First-principles data

HSE gives La3O6Rh (R-3, #148) a calculated band gap of 3.27 eV.
r²SCAN gives BaPd2GeAs (I4/mmm) a reflectance (450 nm) of 40 %, a reflectance (550 nm) of 44 %, a reflectance (633 nm) of 48 % and a reflectance (650 nm) of 49 %.
r²SCAN gives Au2Sr (I41/amd, #141) an electrons per atom (filled shells, Au 5d) of 9.8 and a band centre from the Fermi level (filled shells, Au 5d) of -4.49 eV.
r2SCAN+rVV10 predicts that Cl3Cs3I4Sn2 (Imm2, #44) has an energy above hull of 35 meV/atom, a cohesive energy of 3.02 eV/atom, a density of 4.02 g/cm³ and a formation energy with spin-orbit coupling of -1.422 eV/atom.
r2SCAN+rVV10 predicts that H3S2 (P1) has an electron mass (at 22° from [1−11]) of 0.29 m_e, an electron mass (at 20° from the normal to the bc plane) of 2.2 m_e and an electron mass (at 9° from [011]) of 5.7 m_e.
r²SCAN predicts that Bi2F8Rb (C2/m, #12) has a mean Bader basin volume (Rb) of 24.2 Å³, a mean Bader basin volume (Bi) of 14.7 Å³ and a mean Bader basin volume (F) of 14.3 Å³.
r2SCAN+rVV10 predicts that Cl10PU (P-1, #2) has a magnetic moment of 0.08 μB per atom.
r²SCAN gives Nb2Ru3Zn (Cmmm, #65) a mean Bader charge (Nb) of 1.29 e, a mean Bader charge (Ru) of -0.93 e and a mean Bader charge (Zn) of 0.23 e.
r2SCAN+rVV10 predicts that Cl3CuKTl (Cmcm, #63) has a formation energy of -1.38 eV per atom.
r²SCAN gives BiLa7 (Fm-3m, #225) an electrons per atom (filled shells, Bi 6p) of 3.5 and a band centre from the Fermi level (filled shells, Bi 6p) of -2.49 eV.
r2SCAN+rVV10 gives AgCaTe3Y (Pnma, #62) a field gradient Vzz (Y) of -1.48 ×10²¹ V/m² and a field gradient's asymmetry (Y) of 0.57.
r²SCAN predicts that AgPt4 (I4/mmm, #139) has a nearest neighbours (Ag–Ag) of 2.77 Å and a nearest neighbours (Pt–Pt) of 2.77 Å.
r2SCAN+U predicts that CaV(BO3)2 (P-1) has an electron effective mass of 4.30 electron masses.
HSE gives At3Gd (R-3, #148) a calculated least direct gap of 3.43 eV and a calculated band gap with spin-orbit coupling of 2.18 eV.
r2SCAN+rVV10 predicts that ordered Rb0.5K2.5As (P3m1, #156) has a bulk over shear modulus of 1.99, a longitudinal sound speed of 3.25 km/s, a transverse sound speed of 1.78 km/s, a mean sound speed of 1.99 km/s, a Debye temperature of 177 K and a minimum lattice thermal conductivity of 0.34 W/(m K).
r2SCAN+rVV10 predicts that BrCsI2Rb2 (I4/mmm, #139) has an electron mass (in the ab plane) of 0.36 m_e and an electron mass (along c) of 0.37 m_e.
r²SCAN gives Co2NiSc3 (P4/mmm, #123) a states at the Fermi level per eV per atom of its element (Sc 3d) of 0.32, a states at the Fermi level per eV per atom of its element (Co 3d) of 0.12 and a states at the Fermi level per eV per atom of its element (Ni 3d) of 0.25.
r2SCAN shifted to the HSE06 gap predicts that BaHf4N6 (Cmcm) has a calculated onset above band gap of 0.18 eV, an onset of direct absorption at 10 per μm of 2.60 eV, a direct absorption at 589 nm of 2.2 per μm and an efficiency of an ideal solar cell 0.5 μm thick by direct absorption of 26.1 %.
HSE predicts that CsLiPbS2 (C2/m) has a calculated band gap of 2.61 eV.
r²SCAN predicts that AlN7O2RaSi5 (P1, #1) has a formation energy of -1.77 eV per atom.
HSE predicts that AsAuOS (P21, #4) has a calculated band gap of 2.86 eV.
r²SCAN predicts that MgAgZn2 (I-4m2) has a colour CIELAB (L*) of 90, a colour CIELAB (a*) of -1, a colour CIELAB (b*) of 1 and a colour CIELAB (C*) of 1.
r²SCAN gives HfMn4Pt15 (P4/mmm, #123) a states at Fermi level with spin-orbit coupling of 0.73 per eV per atom and a cohesive energy with spin-orbit coupling of 5.43 eV/atom.
r²SCAN gives Ba3ScIrO6 (R-3c) a mean Bader basin volume (Ba) of 22.5 Å³, a mean Bader basin volume (Sc) of 9.1 Å³, a mean Bader basin volume (Ir) of 13.2 Å³ and a mean Bader basin volume (O) of 13.4 Å³.
r²SCAN predicts that AgF6Fr2Y (Fm-3m, #225) has a r2SCAN gap without the coupling of 3.76 eV.
r2SCAN+rVV10 gives Pt2STe3Y6 (C2/m, #12) a volume of 26.4 Å³ per atom.
r²SCAN predicts that Mo4TaTi2W2 (C2/m, #12) has a shear modulus of 88.4 GPa, a Young's modulus of 235 GPa, a Poisson ratio of 0.33, a density of 11.9 g/cm³, a hydrostatic bulk modulus of 227 GPa and a universal anisotropy index of 0.45.
r2SCAN+rVV10 gives cubic potassium antimonide an elastic constant (C11) of 20.0 GPa, an elastic constant (C12) of 14.0 GPa and an elastic constant (C44) of 17.4 GPa.
r²SCAN predicts that Co2RuSc3Sn3 (P-62m, #189) has a states at the Fermi level of 0.57 per eV per atom.
In the lab, KNa3Al4Si4O16 (P63) shows a bulk modulus of 48.9 GPa (nepheline, 298 K, adiabatic). r²SCAN predicts that KNa3Al4Si4O16 (P63) has a gap slope with pressure of 92.6 meV/GPa, a calculated gap slope with log volume of -4.66 eV, a calculated least direct gap slope with log volume of -5.05 eV and a hydrostatic bulk modulus of 50.3 GPa.
r²SCAN predicts that BaMgPdSn2 (I-4m2) has a plasma frequency of 4.40 eV, a rms Fermi velocity of 7.21 ×10⁵ m/s, a resistivity times mean free path of 18.8 ×10⁻¹⁶ Ω m², a lowest plasma frequency of 4.23 eV, a highest plasma frequency of 4.70 eV and a resistivity times mean free path along best axis of 17.1 ×10⁻¹⁶ Ω m².
r²SCAN predicts that Mg2SiSnSr (I4mm, #107) has a states at Fermi level with spin-orbit coupling of 0.23 per eV per atom.